Calculated properties

With PET-OMat-S (machine-learned potential), we obtain for rhombohedral Al2NP(11-20) (R3m, no. 160) (6.9 Å film) a surface energy per unit area of 0.49 J/m2. Calculations on Pb5Se4Te (C2/m) with HSE06@PBE yield a calculated widest DOS gap near the Fermi level EF of 0.636 eV and a calculated HOMO-LUMO gap of 0.636 eV. With GGA-PBE, we obtain for trigonal Al3PAs2(11-20) (P3m1, no. 156) (9.9 Å film) an ionization potential (IP) of 5.43 eV. With HSE06@PBE, we obtain for a sheet of alpha-SnS (Pnma) (2 layers) an electron affinity (EA) of 3.02 eV. As measured, SnS (Pnma) has an electron affinity of 3.65 eV (single crystal, 300 K, XPS and IPES). With PBE0, we obtain for Te substituting for Br in Na4PBr (R-3m) (1 in 4) (remark: doubtful) a calculated widest DOS gap near the Fermi level EF of 0.974 eV, a total spin magnetic moment of the cell of 0.000 Bohr magnetons and a max. atomic spin moment ms of 0.000 Bohr magnetons. Calculations on face-centered cubic Co(110) (6.2 Å film) with GGA-PBEsol yield a total magnetic moment per atom of 1.73 μ_B/atom. With GGA-PBEsol, we obtain for tetragonal BaNiS2(100) (P4/nmm, no. 129) (4.3 Å film) a mean NN distance of 2.384 Å, a film thickness measured between the outermost atomic centers of 2.458 Å and a smallest interatomic separation of 2.190 Å. Calculations on zinc-blende GaSb(110) (17.1 Å film) with PET-OMat-S (machine-learned potential) yield a surface energy per unit area of 0.44 J/m2. Calculations on orthorhombic Co2PtPd (Pmmm, no. 47) with GGA-PBE yield an average DOS within approximately ±0.2 eV of the Fermi level of 1.204 states/eV per atom, a Fermi velocity averaged over the Fermi surface of 2.968 10⁵ m/s, a spin polarization near EF of -70.28 %, a VRH shear modulus G of 94.78 GPa, a Hill Young's modulus EH of 244.8 GPa and a max. atomic spin moment ms of 1.912 Bohr magnetons. With GGA-PBE, we obtain for Bi substituting for Mg in cubic perovskite KMgF3 (Pm-3m) (1 in 7) a total spin magnetic moment of the cell of 1 Bohr magnetons. Calculations on the (110) surface of beta-brass (CuZn) (Pm-3m, no. 221) (18.8 Å film) with GGA-PBE yield a calculated band-gap energy of 0.00 eV. Measurements on bulk CuZn (Pm-3m) find a band gap of 0 eV (metallic, no gap). With HSE, we obtain for rhombohedral MgSnN2(11-20) (R3m, no. 160) (10.1 Å film) an ionization potential (IP) of 5.51 eV.